Computed values

Crystal, System, Method, Remark, Conversion reaction energy [eV]
unmodified (101̄0) surface of B4-type (wurtzite) ZnO, "reaction Zn* + SiBr4(g) → [1 Si in Zn's place, with 2 Br adsorbed]* + ZnBr2(g) at a top Zn atom (originally bonded to 3 O), cell area 1.34 nm²", rev-vdW-DF2//r²SCAN+rVV10, not checked against measurements, -3.55
uncovered (110) surface of TiO₂ in the rutile structure, "reaction Ti* + 2 BF3(g) → [2 B in Ti's place, with 2 F adsorbed]* + TiF4(g) at a top Ti atom (originally bonded to 5 O), cell area 1.15 nm²", HSE06-D3(BJ)//r²SCAN+rVV10, not checked against measurements; sensitive to the slab's thickness; the new atom lies far from the old one's site, -0.84
bare (0001) surface of hexagonal La₂O₃, "reaction La* + SnCl4(g) → [1 Sn in La's place, with 1 Cl adsorbed]* + LaCl3(g) at a top La atom (originally bonded to 6 O), cell area 1.20 nm²", r²SCAN+rVV10, not checked against measurements, 0.48
bare m-ZrO₂(1̄11) surface, "reaction Zr* + HfCl4(g) → [1 Hf in Zr's place]* + ZrCl4(g) at a top Zr atom (originally bonded to 6 O), cell area 1.33 nm²", HSE06-D3(BJ)//r²SCAN+rVV10, not checked against measurements, 0.06
bare rutile SnO2(110), "reaction Sn* + ZrCl4(g) → [1 Zr in Sn's place]* + SnCl4(g) at a top Sn atom (originally bonded to 5 O), 1.29 nm² cell", RPBE//r²SCAN+rVV10, not checked against measurements; sensitive to the slab's thickness, -0.82
bare bixbyite Y2O3(111), "reaction Y* + AlCl3(g) → [1 Al in Y's place]* + YCl3(g) at a top Y atom (originally bonded to 5 O), 1.94 nm² cell", r²SCAN+rVV10, not checked against measurements, 0.62
bare m-HfO₂(1̄11) surface, "reaction Hf* + 2 B(CH3)3(g) → [2 B in Hf's place, with 2 CH3 adsorbed]* + Hf(CH3)4(g) at a top Hf atom (originally bonded to 6 O), cell area 1.31 nm²", r²SCAN+rVV10, not checked against measurements, 3.52
bare bixbyite In2O3(111), "reaction In* + Al(C2H5)3(g) → [1 Al in In's place]* + In(C2H5)3(g) at a top In atom (originally bonded to 5 O), 1.78 nm² cell", ωB97M-V//r²SCAN+rVV10, not checked against measurements, -1.65
clean MgO(100), "reaction Mg* + WF6(g) → [1 W in Mg's place, with 4 F adsorbed]* + MgF2(g) at a top Mg atom (originally bonded to 5 O), cell area 1.41 nm²", r²SCAN+rVV10, not checked against measurements; the new atom lies far from the old one's site, -0.79
clean CuO(111), "reaction Cu* + WF6(g) → [1 W in Cu's place, with 4 F adsorbed]* + CuF2(g) at a top Cu atom (originally bonded to 3 O), cell area 1.39 nm²", RPBE//r²SCAN+rVV10, not checked against measurements; its electronic state is in doubt; r2SCAN+rVV10 distorts this crystal's cell, 0.97